Simulation summary

[r2SCAN meta-GGA] Li3SSe3Ta in R3m, rhombohedral: mean electronic relative permittivity = 3.148, long-wavelength refractive index (mean over directions) = 1.774, birefringence (extraordinary less ordinary index) = -0.029
[r²SCAN+D3(BJ)-ATM] Br2Cl3Fr2Na3 in Cm, monoclinic: mean electronic relative permittivity = 2.542, long-wavelength refractive index (mean over directions) = 1.595
[DFT (PBEsol)] Sc2Se3 in R-3, rhombohedral (remark: doubtful): mean electronic relative permittivity = 10.34, mean lattice thermal conductivity at 300 K = 3.803 W/(m K), lattice thermal conductivity across the c axis at 300 K = 4.120 W/(m K), lattice thermal conductivity along the c axis at 300 K = 3.169 W/(m K), mean lattice thermal conductivity at 300 K with a single isotope of each element = 3.849 W/(m K), long-wavelength refractive index (mean over directions) = 3.215
[r2SCAN meta-GGA] BaO3Zr in R-3, rhombohedral: mean electronic relative permittivity = 3.923, long-wavelength refractive index (mean over directions) = 1.981, birefringence (extraordinary less ordinary index) = -0.077 [measured: BaO3Zr (Pm-3m): electronic permittivity 4]
[r²SCAN+D4] NH4At in P-43m: mean electronic relative permittivity = 3.713, long-wavelength refractive index (mean over directions) = 1.927, birefringence (extraordinary less ordinary index) = 0.000
[AK13] BaMg7O8 in P-6m2: mean electronic relative permittivity = 3.262, long-wavelength refractive index (mean over directions) = 1.806
[r²SCAN+D4] AsF5ORb2 in I4mm, tetragonal: mean electronic relative permittivity = 2.061, long-wavelength refractive index (mean over directions) = 1.436, birefringence (extraordinary less ordinary index) = 0.013
[r²SCAN+D3(BJ)-ATM] YSc3O8 in Cm, -0.8% biaxial strain in the (010) plane: mean electronic relative permittivity = 4.333, long-wavelength refractive index (mean over directions) = 2.082
[r2SCAN meta-GGA] HfO3Sn in R3m, rhombohedral, initialized in the R3m phase: mean electronic relative permittivity = 5.209, long-wavelength refractive index (mean over directions) = 2.282, birefringence (extraordinary less ordinary index) = -0.089
[r2SCAN meta-GGA] ordered Cd0.5Zn0.5S0.875Se0.125 in P3m1, trigonal (remark: doubtful): mean electronic relative permittivity = 5.632, long-wavelength refractive index (mean over directions) = 2.373
[r²SCAN+D3(BJ)-ATM] AuGeO5Ta in C2/c, monoclinic: mean electronic relative permittivity = 4.656, long-wavelength refractive index (mean over directions) = 2.158
[DFT (PBEsol)] AgZn2GaTe4 in I-42m (remark: doubtful): mean electronic relative permittivity = 10.68, mean lattice thermal conductivity at 300 K = 5.789 W/(m K), lattice thermal conductivity across the c axis at 300 K = 5.875 W/(m K), lattice thermal conductivity along the c axis at 300 K = 5.616 W/(m K), mean lattice thermal conductivity at 300 K with a single isotope of each element = 5.862 W/(m K), long-wavelength refractive index (mean over directions) = 3.267
[DFT (PBEsol)] ordered Al0.5Ga0.5VO4 in Cm, monoclinic: mean electronic relative permittivity = 5.386, long-wavelength refractive index (mean over directions) = 2.321
[DFT (PBEsol)] BaCa2Pb3S6 in C2/m, monoclinic: mean electronic relative permittivity = 7.753, long-wavelength refractive index (mean over directions) = 2.784
[DFT (PBEsol)] LiScAlBiO6 in R3, +3% uniaxial strain along [1-100] (remark: doubtful): mean electronic relative permittivity = 5.336, long-wavelength refractive index (mean over directions) = 2.310
[SOGGA] CaGa2O7Sb2 in R32, rhombohedral: mean electronic relative permittivity = 3.871, long-wavelength refractive index (mean over directions) = 1.968, birefringence (extraordinary less ordinary index) = -0.173
[r²SCAN+D4] ordered Mg0.25Cd0.5Zn0.25Te in R3m, rhombohedral: mean electronic relative permittivity = 6.867, long-wavelength refractive index (mean over directions) = 2.620
[DFT (PBEsol)] K2S4ZnZr in P2/m, monoclinic (remark: doubtful): mean electronic relative permittivity = 6.872, long-wavelength refractive index (mean over directions) = 2.622
[r²SCAN+D4] ordered In0.8Al0.2P0.2As0.8 in Imm2, orthorhombic (remark: doubtful): mean electronic relative permittivity = 10.78, long-wavelength refractive index (mean over directions) = 3.283
[DFT (PBEsol)] ordered Mg0.5Cd0.25Zn0.25Se0.75S0.25 in Cm, monoclinic: mean electronic relative permittivity = 5.762, long-wavelength refractive index (mean over directions) = 2.401
[SOGGA11] K2O3Pd in C2/m, monoclinic (remark: doubtful): mean electronic relative permittivity = 5.996, long-wavelength refractive index (mean over directions) = 2.449
[r2SCAN meta-GGA] InGa2AlAs4 in P-42m (remark: doubtful): mean electronic relative permittivity = 10.89, long-wavelength refractive index (mean over directions) = 3.300
[HLE16] Ag2BiLuTe4 in P2/m, monoclinic (remark: doubtful): mean electronic relative permittivity = 13.01, long-wavelength refractive index (mean over directions) = 3.607
[DFT-LDA] AgAsCO in P21/m (remark: doubtful): mean electronic relative permittivity = 6.291, long-wavelength refractive index (mean over directions) = 2.508
[DFT (PBEsol)] B2CSe in I-42d, tetragonal, under 5 GPa (remark: doubtful): mean electronic relative permittivity = 8.813, long-wavelength refractive index (mean over directions) = 2.969
[DFT (PBEsol)] Cl6CsGeK in F-43m, cubic: mean electronic relative permittivity = 3.018, long-wavelength refractive index (mean over directions) = 1.737, birefringence (extraordinary less ordinary index) = 0.000
[HLE16] KO4Rb2Tc in I-4, tetragonal, under 10 GPa (remark: doubtful): mean electronic relative permittivity = 3.011, long-wavelength refractive index (mean over directions) = 1.735
[r2SCAN meta-GGA] Ba3HfO9SnTi in P3m1, trigonal: mean electronic relative permittivity = 4.688, long-wavelength refractive index (mean over directions) = 2.165, birefringence (extraordinary less ordinary index) = -0.010
[DFT (PBEsol)] GaIn3N7Sc3 in R3m, rhombohedral, (0001) biaxial strain, ε = +0.5% (remark: doubtful): mean electronic relative permittivity = 10.29, long-wavelength refractive index (mean over directions) = 3.207
[r2SCAN meta-GGA] Cs3KH4 in Pm-3m: mean electronic relative permittivity = 2.800, long-wavelength refractive index (mean over directions) = 1.673, birefringence (extraordinary less ordinary index) = 0.000
[DFT (PBEsol)] KP3 in I4/mcm, tetragonal, at the lattice parameters of RbP3 (remark: doubtful): mean electronic relative permittivity = 5.863, long-wavelength refractive index (mean over directions) = 2.421
[r²SCAN+D3(BJ)-ATM] Sc2SiGeO7 in Cm, -0.75% biaxial strain in the (001) plane: mean electronic relative permittivity = 3.450, long-wavelength refractive index (mean over directions) = 1.857